Calculated properties

With DD-PBE0 on r2SCAN geometries, we obtain for one Ag interstitial in organosilicate glass (SiCOH) with one CH3 per Si (charge state +1, E_F at midgap, averaged over the lowest-energy site of each cell) (remark: not checked against measurements; the glass is a bond-switching model) a formation energy with μ_Ag set to the energy of an isolated Ag atom of -0.79 eV. With binary-encounter-Bethe (BEB) theory on G0W0 levels//ωB97X-D3(BJ), we obtain for gaseous GaCl3(PH3) (name: trichloro(phosphine)gallium) (remark: not checked against measurements) a σ_ion (total, electron impact, 12 eV) of 0.361 Å², a σ_ion (total, electron impact, 15 eV) of 2.77 Å², a σ_ion (total, electron impact, 20 eV) of 7.10 Å², a σ_ion (total, electron impact, 30 eV) of 12.7 Å², a σ_ion (total, electron impact, 50 eV) of 16.9 Å² and a σ_ion (total, electron impact, 70 eV) of 17.6 Å². With r2SCAN on r2SCAN+rVV10 geometries, we obtain for a surface O atom (bonded to Si, and to Sb of the adsorbate; 0.4 Å below the adsorbate-free surface's top heavy atom) beside the adsorbed product of the step O-Sb(NMe2)2* + H → O-Sb(NMe2)(NMeCH2)* + H2 (earlier: Sb(NMe2)3 binds at O-H and loses NMe2 as HNMe2) on α-cristobalite SiO2(101) with 4.9 single silanols per nm² (coverage 0.61 per nm²) (remark: the product may have lower forms) a Bader charge on O in the ground state of -1.47 e. With ωB97M-V/SMD//B3LYP-D4 with 12 explicit outer waters and a learned potential's vibrations, we obtain for the aqueous conversion of [Zn(C2H3O2)3(H2O)3]⁻ (octahedral, singlet, ligand bound by 3 carboxyl O) to [Zn(C2H3O2)3(H2O)2]⁻ (trigonal bipyramidal, singlet, ligand bound by 3 carboxyl O) (balanced by liquid water; ligand, in any protonation state: acetate) (remark: not checked against measurements; unsure by about 10 kJ/mol) a standard Gibbs free energy change at 25 °C of 3.0 kJ/mol. With HSE06 ΔSCF on r2SCAN geometries, we obtain for an In atom (with a share of the trapped electrons; neighbours O at 2.07, 2.15, 2.31 and 2.58 Å; nearest metal In at 2.67 Å; 2.65 Å from the defect) at interstitial H (charge -1; as a hydroxyl; nearest metals In at 2.6 Å, Zn at 2.6 Å, In at 2.6 Å, In at 2.9 Å and Zn at 2.9 Å) in a-InZnO (In:Zn = 1:1) (remark: not checked against measurements; a learned potential made the glass; metals trap two of the electrons, and in HSE06 such forms are almost never as stable as charge +1; includes a lasting rearrangement of the glass; without the cell's charged background, about 0.2 eV higher per unit of positive charge) an E_B(In 3d) − ⟨E_B(In 3d, defect-free film)⟩ of -0.09 eV. Calculations on chlorine outdiffusion at the titanium (0001) surface (chlorine at 1.9 atoms/nm², resurfacing from the most favorable site at most 2.15 Å deep to the most favorable surface site) with rev-vdW-DF2 + harmonic transition-state theory (remark: not checked against measurements; magnetic, but relaxed without spin) yield a base-10 logarithm of the rate constant in s⁻¹ at 200 °C of 11.5, a base-10 logarithm of the rate constant in s⁻¹ at 300 °C of 11.8 and a base-10 logarithm of the rate constant in s⁻¹ at 400 °C of 12.0. With LAK ΔSCF on r2SCAN geometries, we obtain for an In atom (with a share of the trapped electrons; neighbours O at 2.07, 2.14 and 2.18 Å; nearest metal In at 2.84 Å; 3.03 Å from the defect) at interstitial H (charge -1; as a hydroxyl; nearest metals Ga at 2.3 Å, Ga at 2.3 Å, Zn at 2.8 Å, Zn at 3.0 Å and In at 3.0 Å) in amorphous In-Ga-Zn oxide (In:Ga:Zn = 1:2:1) (remark: not checked against measurements; a learned potential made the glass; metals trap two of the electrons, and in HSE06 such forms are almost never as stable as charge +1; includes a lasting rearrangement of the glass; without the cell's charged background, about 0.2 eV higher per unit of positive charge) an E_B(In 3d) − ⟨E_B(In 3d, defect-free film)⟩ of -0.59 eV. Calculations on an O vacancy plus added NH near the interface between amorphous HfO2 and the amorphous SiO2 beneath it (z = 5.5 Å into amorphous SiO2, with z = 0 at interface 1) with TASK (remark: one site in one model; shallow levels aren't counted) yield a stable defect charge from VBM to CBM of amorphous HfO2 of 0.00 e.